DFT results

At the learned potential, on a structure that it relaxed and DFT didn't level, the (10-10) surface of zinc oxide (P6<sub>3</sub>mc, No. 186) shows a MLIP adsorption energy of OH (MLIP-relaxed structure) of 1.61 eV.